{"compound": "(001)-oriented anatase TiO2/HfO2 superlattice", "system": "repeat unit of 2 then 2 cation planes, zero applied stress, space group P21/m, ideal anatase parent-cell axes, a ≤ b", "method": "PBEsol on r2SCAN+rVV10 geometries", "remark": "this method missed its lab check", "electronic contribution to the permittivity along a": 5.26, "ion-clamped dielectric constant along b": 5.14, "c-axis electronic dielectric constant": 4.89}
{"compound": "rutile-phase TiO2 containing 1 In and 1 Sb in place of Ti atoms per 8 formula units", "system": "lowest-energy configuration in the search, zero-stress geometry, symmetry Cm, a ≤ b along the parent rutile axes", "method": "DFT-LDA", "remark": "the same calculation in PBEsol on the r2SCAN+rVV10 structure missed its lab check", "electronic contribution to the permittivity along a": 6.27, "ion-clamped dielectric constant along b": 6.27, "c-axis electronic dielectric constant": 7.30}
{"compound": "perovskite modification of CaHfO3", "system": "(001) layer biaxially strained by +3%, P21/m space group, pseudocubic a axis no longer than b", "method": "GGA-PBEsol", "remark": "the same calculation in PBEsol on the r2SCAN+rVV10 structure missed its lab check", "electronic contribution to the permittivity along a": 4.47, "ion-clamped dielectric constant along b": 4.43, "c-axis electronic dielectric constant": 4.42}
{"compound": "TiO2 (anatase, 8 f.u. cell, 3 Hf in place of Ti)", "system": "SQS, no configurational averaging, zero stress, space group: P2, axes: ideal anatase cell, a ≤ b", "method": "DFT-LDA", "remark": "the same calculation in PBEsol on the r2SCAN+rVV10 structure missed its lab check", "electronic contribution to the permittivity along a": 5.77, "ion-clamped dielectric constant along b": 5.77, "c-axis electronic dielectric constant": 5.30}
{"compound": "rocksalt MgO with 12 Mg replaced by Be in a supercell of 16 formula units", "system": "lowest-energy config. found, stress = 0, SG I4132, pseudocubic a ≤ b ≤ c", "method": "GGA-PBEsol", "remark": "the same calculation in PBEsol on the r2SCAN+rVV10 structure missed its lab check; the rock-salt cell is probably only metastable; the structure is a saddle, not a minimum", "electronic contribution to the permittivity along a": 3.60, "ion-clamped dielectric constant along b": 3.60, "c-axis electronic dielectric constant": 3.60}
{"compound": "SrHfO3 in the perovskite structure with 1 Nb and 1 N substituting for Hf and O, respectively, per 8 f.u.", "system": "lowest-energy config. found, stress = 0, SG P1, pseudocubic a ≤ b ≤ c", "method": "DFT-LDA", "remark": "the same calculation in PBEsol on the r2SCAN+rVV10 structure missed its lab check", "electronic contribution to the permittivity along a": 4.63, "ion-clamped dielectric constant along b": 4.66, "c-axis electronic dielectric constant": 4.82}
{"compound": "rutile TiO2 with 4 In for Ti and 4 Ta for Ti in 8 formula units", "system": "lowest arrangement found, stress-free, space group P-421m, the ideal rutile cell's axes a ≤ b", "method": "DFT-LDA", "remark": "the same calculation in PBEsol on the r2SCAN+rVV10 structure missed its lab check", "electronic contribution to the permittivity along a": 5.13, "ion-clamped dielectric constant along b": 5.13, "c-axis electronic dielectric constant": 5.50}
{"compound": "rocksalt MgO with 1 Mg replaced by Be in a supercell of 16 formula units", "system": "coherent (001) layer, biaxial misfit strain um = -2%, Cm phase, pseudo-cubic axes ordered a ≤ b", "method": "PBEsol on r2SCAN+rVV10 geometries", "remark": "this method missed its lab check", "electronic contribution to the permittivity along a": 3.13, "ion-clamped dielectric constant along b": 3.13, "c-axis electronic dielectric constant": 3.20}
{"compound": "rutile polymorph of TiO2", "system": "(100) film strained 50% of the way to the lattice of RuO2, space group Pnn2, the ideal rutile cell's axes", "method": "PBEsol on r2SCAN+rVV10 geometries", "remark": "this method missed its lab check", "electronic contribution to the permittivity along a": 7.61, "ion-clamped dielectric constant along b": 7.54, "c-axis electronic dielectric constant": 8.63}
{"compound": "TiO2 anatase", "system": "pseudomorphic (101) layer, biaxial strain ε∥ = -0.5%, C2/m, indexed on the ideal anatase cell", "method": "GGA-PBEsol", "remark": "the same calculation in PBEsol on the r2SCAN+rVV10 structure missed its lab check", "electronic contribution to the permittivity along a": 6.81, "ion-clamped dielectric constant along b": 6.91, "c-axis electronic dielectric constant": 6.26}
{"compound": "perovskite SrHfO3:Sc,Ta (1 Sc_Hf + 1 Ta_Hf per 8 f.u.)", "system": "lowest-energy configuration found, zero stress, space group P-1, pseudocubic axes with a ≤ b ≤ c", "method": "DFT-LDA", "remark": "the same calculation in PBEsol on the r2SCAN+rVV10 structure missed its lab check", "electronic contribution to the permittivity along a": 4.52, "ion-clamped dielectric constant along b": 4.55, "c-axis electronic dielectric constant": 4.56}
{"compound": "Pb/F co-substituted rutile TiO2 (1 Ti-site Pb and 2 O-site F per 8 f.u.)", "system": "Imm2 symmetry, lowest in energy of the configurations tested, relaxed at zero stress, axes as in ideal rutile (a ≤ b)", "method": "DFT-LDA", "remark": "the same calculation in PBEsol on the r2SCAN+rVV10 structure missed its lab check", "electronic contribution to the permittivity along a": 5.89, "ion-clamped dielectric constant along b": 5.89, "c-axis electronic dielectric constant": 6.49}
{"compound": "neodymium- and tantalum-doped TiO2 anatase (1 Nd and 1 Ta in place of titanium in 8 formula units)", "system": "space group P1, fully optimized lattice, most stable atomic arrangement found, axes referred to ideal anatase with a ≤ b", "method": "GGA-PBEsol", "remark": "the same calculation in PBEsol on the r2SCAN+rVV10 structure missed its lab check", "electronic contribution to the permittivity along a": 6.07, "ion-clamped dielectric constant along b": 5.88, "c-axis electronic dielectric constant": 5.43}
{"compound": "perovskite LaAlO3", "system": "(110) film at 0% biaxial strain, space group R-3c, pseudocubic axes a ≤ b", "method": "PBEsol on r2SCAN+rVV10 geometries", "remark": "this method missed its lab check; its symmetry isn't settled", "electronic contribution to the permittivity along a": 4.81, "ion-clamped dielectric constant along b": 4.81, "c-axis electronic dielectric constant": 4.81}
{"compound": "rutile TiO2 with 2 Al_Ti and 1 V_O per 8-f.u. cell", "system": "most stable configuration found, (101)-oriented film at 50% of the strain needed to lattice-match MoO2, P1 symmetry, axes of the ideal rutile cell", "method": "GGA-PBEsol", "remark": "the same calculation in PBEsol on the r2SCAN+rVV10 structure missed its lab check", "electronic contribution to the permittivity along a": 5.24, "ion-clamped dielectric constant along b": 5.37, "c-axis electronic dielectric constant": 6.39}
{"compound": "calcium- and tantalum-doped TiO2 anatase (1 Ca and 2 Ta in place of titanium in 8 formula units)", "system": "space group P1, fully optimized lattice, most stable atomic arrangement found, axes referred to ideal anatase with a ≤ b", "method": "DFT-LDA", "remark": "the same calculation in PBEsol on the r2SCAN+rVV10 structure missed its lab check", "electronic contribution to the permittivity along a": 5.93, "ion-clamped dielectric constant along b": 5.77, "c-axis electronic dielectric constant": 5.29}
{"compound": "aluminum- and antimony-doped TiO2 anatase (2 Al and 2 Sb in place of titanium in 8 formula units)", "system": "lowest-energy config. found, stress = 0, SG C2/m, ideal anatase axes, a ≤ b", "method": "GGA-PBEsol", "remark": "the same calculation in PBEsol on the r2SCAN+rVV10 structure missed its lab check", "electronic contribution to the permittivity along a": 5.22, "ion-clamped dielectric constant along b": 5.11, "c-axis electronic dielectric constant": 4.90}
{"compound": "Ruddlesden-Popper form of Sr2ZrO4", "system": "stress-free P42/ncm crystal, undistorted RP cell directions, a no longer than b", "method": "PBEsol on r2SCAN+rVV10 geometries", "remark": "this method missed its lab check", "electronic contribution to the permittivity along a": 4.22, "ion-clamped dielectric constant along b": 4.22, "c-axis electronic dielectric constant": 4.18}
{"compound": "perovskite SrTiO3:Zn,Nb (1 Zn_Ti + 2 Nb_Ti per 4 f.u.)", "system": "lowest-energy config. found, stress = 0, SG P1, pseudocubic a ≤ b ≤ c", "method": "PBEsol on r2SCAN+rVV10 geometries", "remark": "this method missed its lab check", "electronic contribution to the permittivity along a": 5.29, "ion-clamped dielectric constant along b": 5.26, "c-axis electronic dielectric constant": 5.24}
{"compound": "perovskite SrTiO3 with 1 Zr for Ti in 4 formula units", "system": "(001) film at +2% biaxial strain, space group P1, pseudocubic axes a ≤ b", "method": "DFT-LDA", "remark": "the same calculation in PBEsol on the r2SCAN+rVV10 structure missed its lab check; for one orientation of the dopants", "electronic contribution to the permittivity along a": 5.42, "ion-clamped dielectric constant along b": 5.41, "c-axis electronic dielectric constant": 5.62}
{"compound": "anatase TiO2 co-doped with 1 La substituting for Ti and 1 interstitial H per 8 formula units", "system": "space group P1, fully optimized lattice, most stable atomic arrangement found, axes referred to ideal anatase with a ≤ b", "method": "PBEsol on r2SCAN+rVV10 geometries", "remark": "this method missed its lab check", "electronic contribution to the permittivity along a": 6.27, "ion-clamped dielectric constant along b": 5.88, "c-axis electronic dielectric constant": 5.74}
{"compound": "rutile TiO2 with 2 Ga_Ti and 1 V_O per 8-f.u. cell", "system": "coherent epitaxial (101) film on SnO2, most stable of the arrangements tested, P1 structure, in the ideal rutile frame", "method": "PBEsol on r2SCAN+rVV10 geometries", "remark": "this method missed its lab check; for one orientation of the dopants", "electronic contribution to the permittivity along a": 5.55, "ion-clamped dielectric constant along b": 5.74, "c-axis electronic dielectric constant": 6.71}
{"compound": "rutile TiO2", "system": "(100) film clamped to the lattice of IrO2, space group Pnn2, the ideal rutile cell's axes", "method": "GGA-PBEsol", "remark": "the same calculation in PBEsol on the r2SCAN+rVV10 structure missed its lab check", "electronic contribution to the permittivity along a": 7.28, "ion-clamped dielectric constant along b": 7.13, "c-axis electronic dielectric constant": 7.15}
{"compound": "BaTiO3 (perovskite, 8 f.u. cell, 5 Sn in place of Ti)", "system": "one quasi-random cell, stress-free, space group Amm2, pseudocubic axes a ≤ b ≤ c", "method": "GGA-PBEsol", "remark": "the same calculation in PBEsol on the r2SCAN+rVV10 structure missed its lab check", "electronic contribution to the permittivity along a": 5.15, "ion-clamped dielectric constant along b": 5.03, "c-axis electronic dielectric constant": 5.03}